First-principles data

In2HgCu2S5(100) (No. 8) (top layer a half layer of HgS, then CuS) was studied in DFT-r2SCAN, where its work function Φ equals 5.75 eV.
Within DFT-r2SCAN, V5Si(010) (No. 65) (top layer V, then V and V) is found to have a work function Φ of 4.89 eV.
CrVNb(011) (No. 74) (top layer VCr2, then Nb) was studied in DFT-r2SCAN, where its work function Φ equals 4.89 eV.
The (0001) surface of beta-Nb2C (P-31m) (ending in C over 3 Nb) was studied in DFT-r2SCAN, where its work function Φ equals 4.63 eV.
Within DFT-r2SCAN, Ga4CuPdSr2(100) (No. 38) (top layer Ga, then SrCu) is found to have a work function Φ of 3.73 eV.
Within DFT-r2SCAN, the (110) surface of Sr7In3O2 (Cmmm) (ending in Sr over In, Sr and In) is found to have a work function Φ of 2.66 eV.
Within DFT-r2SCAN, dimolybdenum carbide(100) (No. 58) (top layer a half layer of C, then 2 Mo) is found to have a work function Φ of 5.08 eV. In the lab, Mo2C (phase not stated) shows a work function of 4.74 eV.
Within DFT-r2SCAN, In2RhLa(001) (No. 63) (top layer In, then LaRh) is found to have a work function Φ of 4.01 eV.